DFT results

SiN2 (Pa-3) by evGW0 from r2SCAN -> evGW0 direct band gap 8.07 eV
KY3F10 (Fm-3m) by evGW0 from r2SCAN -> evGW0 direct band gap 11.71 eV